DFT results

At the r²SCAN level, a Si dopant on a Ga site (Si<sub>Ga</sub>) (site 2 of 2) in orthorhombic ordered Ga<sub>0.75</sub>Al<sub>0.25</sub>As in Pmm2 (1 out of 12) (remark: doubtful) shows a ΔE<sub>sub</sub> of 1.88 eV. According to HSE06, a neutral Sr-on-La antisite defect (Sr<sub>La</sub>) in orthorhombic SrLaTi<sub>2</sub>O<sub>6</sub> in Pmn2<sub>1</sub> (supercell size: 40 atoms) has an average DOS within approximately ±0.4 eV of the Fermi level of 0.211 states/eV per atom. According to TM, a Cr dopant on a Nb site (Cr<sub>Nb</sub>) (site 2 of 2) in trigonal ordered NbMoS<sub>1.5</sub>Se<sub>2.5</sub> in P3m1 (1 out of 6) (remark: doubtful: it includes the strain energy of another functional's geometry) has a ΔE<sub>sub</sub> of 1.17 eV. According to r²SCAN, cubic Ti<sub>3</sub>ZrO in Pm-3m has a calculated band gap E<sub>g</sub> of 0.00 eV. According to r²SCAN, orthorhombic ordered Ga<sub>0.2</sub>Al<sub>0.8</sub>As<sub>0.2</sub>Sb<sub>0.8</sub>(100) surface in Imm2 (4.3 Å thick) has a valence band maximum below the vacuum level of 5.44 eV. At the MS-B86bl level, hexagonal Al<sub>2</sub>C(10-10) surface in P6<sub>3</sub>/mmc (13.5 Å thick) shows an average DOS within approximately ±0.2 eV of the Fermi level of 0.062 states/eV per atom. According to r²SCAN+D3(BJ), triclinic HfZrVTe<sub>2</sub>Se<sub>4</sub> in P1 has an avg. distance from Se to its 3 NNs of 2.626 angstrom. At the r²SCAN+SOC level, a neutral missing C atom (V<sub>C</sub>) (next to 3 Mo and 3 Ta) in trigonal ordered Ta<sub>0.5</sub>Nb<sub>0.5</sub>MoC in P3m1 (supercell size: 24 atoms) shows an average DOS within approximately ±0.4 eV of the Fermi level of 0.510 states/eV per atom. According to MACE-MPA-0 (machine-learned potential), Ti2Au3 in P4/nmm has an enthalpy of formation of -0.41 eV/atom. At the PBEsol level, a Co dopant on a Fe site (Co<sub>Fe</sub>) (next to 4 Hf and 4 Zr) in tetragonal ordered Hf<sub>0.75</sub>Zr<sub>0.25</sub>Fe in P4/mmm (1 out of 16) shows an average DOS within approximately ±0.4 eV of the Fermi level of 0.629 states/eV per atom, a spin polarisation of the electronic states near the Fermi level of 12.66 % and a max. atomic spin moment m<sub>s</sub> of 0.649 Bohr magnetons. According to OFR2, orthorhombic YCu<sub>2</sub>Zn in Pnma has an average DOS within approximately ±0.4 eV of the Fermi level of 0.529 states/eV per atom. At the optB88-vdW level, a neutral Te-on-Hg antisite defect (Te<sub>Hg</sub>) (site 2 of 2) in orthorhombic ordered Mg<sub>0.25</sub>Hg<sub>0.75</sub>Te in Pmn2<sub>1</sub> (32-atom supercell, referenced to the pure elements) (remark: doubtful: it includes the strain energy of another functional's geometry) shows an E<sub>f</sub> of 1.59 eV. At the WC level, the (110) surface of Ti4PtZn in P4/mmm (8.8 Å film) shows a work function φ of 4.22 eV. According to PBEsol, orthorhombic CoPd<sub>2</sub>Ni<sub>5</sub>(001) surface in Immm (15.0 Å thick) has an average DOS within approximately ±0.2 eV of the Fermi level of 1.408 states/eV per atom, a spin polarisation of the electronic states near the Fermi level of -70.51 % and a max. atomic spin moment m<sub>s</sub> of 1.726 Bohr magnetons. According to r²SCAN-L, a neutral In vacancy in Zr2TiIn in P4/mmm (32-atom cell) has an average DOS within approximately ±0.4 eV of the Fermi level of 1.201 states/eV per atom. According to r²SCAN, Ag4Al5 in C2/m has an a-axis length of 9.105 angstrom, a unit-cell parameter b of 3.121 angstrom and a unit-cell parameter c of 11.22 angstrom.